HSEsol predicts that YRuPdSi2 (I-4m2) has a mean density of states in a window of roughly ±0.4 eV centred on E_F of 0.307 states/eV per atom.
HSE12s predicts that a trigonal Li2SrSe2(11-20) slab (#164) (thickness t = 12.9 Å) has a VBM depth below vacuum of 5.4 eV.
DFT-HSE06 predicts that a Ge substitutional on Al in monoclinic Ca3Al2Si2 (#12) (substitution level 1/10) has a mean density of states in a window of roughly ±0.4 eV centred on E_F of 0.241 states/eV per atom.
DFT-r2SCAN predicts that orthorhombic VZn5Pt3 (#44) has a mean interatomic distance between platinum and its 12 nearest neighbouring atoms of 2.718 Å.
DFT-HSE06 predicts that a neutral As-site vacancy in rhombohedral La2AsTe (#166) (relative to the pure elements, supercell of 28 atoms) (remark: doubtful: it includes the strain energy of another functional's geometry) has a ΔE_f of 4.4 eV.
r2SCAN-L predicts that tetragonal CaScPt2Al (#119) (remark: doubtful: it includes the strain energy of another functional's geometry) has an enthalpy of formation of -1.1 eV per atom.
MACE-MPA-0 (machine-learned potential) predicts that a trigonal VHfNbC3(11-20) slab (#156) (thickness t = 6.2 Å) has a γ_surf of 2.5 J/m².
DFT-HSE06 gives an orthorhombic LaCrS3(010) slab (#62) (thickness t = 3.8 Å) a γ_surf of 0.6 J/m².
N12 gives a S substitutional on As (next to 4 Al) in trigonal GaAl2AsSb2 (#156) (substitution level 1/8) a calculated gap between the highest occupied and lowest unoccupied levels of 0.000 eV.
DFT (LDA) gives neutral interstitial H in hexagonal SrAu2In (#194) (32 atoms per supercell) a mean density of states in a window of roughly ±0.4 eV centred on E_F of 0.427 states/eV per atom.
r2SCAN+D3(BJ) gives an atomically thin sheet of monoclinic ordered ZrSe1.5Te0.5 (#9) (2-layer stack) an electron affinity χ of 5.1 eV.
DFT-HSE06 gives a hexagonal YbHg2(11-20) slab (#191) (thickness t = 9.7 Å) (remark: doubtful) a mean density of states in a window of roughly ±0.2 eV centred on E_F of 0.614 states/eV per atom.
mBEEF gives a Br substitutional on Te (next to 3 Al) in trigonal Ga3AlTeSe3 (#156) (substitution level 1/6) (remark: doubtful: the moment doesn't fit the electron count, so bands are partly filled on this k-mesh) a total spin magnetic moment of the cell of 0.587 μB and a largest local spin magnetic moment μ_spin of 0.025 μB.
DFT-PBEsol gives a monoclinic FePt(100) slab (#12) (thickness t = 4.3 Å) a γ_surf of 2.0 J/m².
r2SCAN+SOC predicts that a Heusler ScCu2Ga(110) slab (#225) (thickness t = 6.5 Å) has a WF of 4.1 eV.
Measurements on undoped BaZrO3 (cubic perovskite, Pm-3m) find a band gap of 5.3 eV. DFT-HSE06 predicts that Co substituting for Zr in BaZrO3 (I4/mcm) (1 in 6) (remark: doubtful: the moment doesn't fit the electron count, so bands are partly filled on this k-mesh) has a calculated largest gap near E_F of 0.694 eV, a calculated gap between the highest occupied and lowest unoccupied levels of 0.000 eV, a total spin magnetic moment of the cell of 2 μB and a largest local spin magnetic moment μ_spin of 1.957 μB.
r2SCAN+rVV10 predicts that a rhombohedral MgCoO3(10-11) slab (#148) (thickness t = 8.1 Å) (remark: doubtful: it includes the strain energy of another functional's geometry) has a γ_surf of 1.9 J/m².
r2SCAN+SOC predicts that orthorhombic La2Au4Ag3 (#69) (remark: doubtful: it includes the strain energy of another functional's geometry) has an enthalpy of formation of -0.5 eV per atom.
DFT-r2SCAN predicts that a neutral Zn-on-Te antisite defect (site 5 of 5) in trigonal Mg2Zn4SeTe5 (#156) (relative to the pure elements, supercell of 36 atoms) has a ΔE_f of 4.1 eV.
DFT-HSE06 predicts that a neutral Sc-site vacancy (site 2 of 2) in monoclinic ScInGaN3 (#5) (48 atoms per supercell) has a calculated largest gap near E_F of 2.983 eV and a calculated gap between the highest occupied and lowest unoccupied levels of 0.000 eV.
r2SCAN+rVV10 gives a vanadium substitutional on Zr in tetragonal ZrMoO4 (#141) (substitution level 1/4) a total spin magnetic moment of the cell of 9 μB and a largest local spin magnetic moment μ_spin of 1.605 μB.
MACE-MPA-0 (machine-learned potential) gives PtPd5 (C2/m) a wavenumber of the lowest-lying optical phonon at the Brillouin zone centre (negative if imaginary) of 92.75 cm-1.
AM05 predicts that neutral interstitial K in trigonal BaSi2 (#164) (54 atoms per supercell) (remark: doubtful: the cells may differ in a second way, such as a distortion that only some of them made, so their differences needn't come from the stated change) has a mean density of states in a window of roughly ±0.4 eV centred on E_F of 0.336 states/eV per atom.
MACE-MPA-0 (machine-learned potential) gives monoclinic Li2H2Zn2C2SeO7 (#8) (dopants on nearby sites) a pair binding energy (negative = bound) of 0.193 eV.
r2SCAN+rVV10 gives monoclinic MoVPt2Se8 (#3) (remark: doubtful) an enthalpy of formation of -0.5 eV per atom.
PET-OMAD-S (machine-learned potential) predicts that BaMgPb (P4/nmm) has an elastic stiffness coefficient c44 of 11.17 GPa, a Poisson's ratio (Voigt–Reuss–Hill average) of 0.246, an aggregate compressional wave velocity V_P of 2.767 km s⁻¹, a v_t (polycrystal) of 1.606 km s⁻¹ and an elastic Debye temperature θ_D of 165.2 K.
rVV10 predicts that monoclinic MgCd2Cl6 (#12) has a calculated band gap of 3.4 eV.
r2SCAN+SOC gives cubic TiPtCu4 (#216) a mean density of states in a window of roughly ±0.4 eV centred on E_F of 0.470 states/eV per atom.
HISS predicts that orthorhombic Gd2Ni8SiGe (#71) (remark: doubtful) has an average volume per atom of 14 A^3/atom.
DFT-HSE06 predicts that a monoclinic ZrAg5(100) slab (#12) (thickness t = 13.1 Å) has a mean density of states in a window of roughly ±0.2 eV centred on E_F of 0.429 states/eV per atom.
rMS-RPBEl gives monoclinic SnGe2 (#8) a mean density of states in a window of roughly ±0.4 eV centred on E_F of 0.105 states/eV per atom.
DFT-PBEsol predicts that a Sc substitutional on Ti in L12 TiCo3 (#221) (substitution level 1/8) (remark: doubtful: the cells may be in different spin or electronic states, so their differences needn't come from the stated change) has a cell length a of 3.563 Å and a change in cell volume per atom of 2.993 %.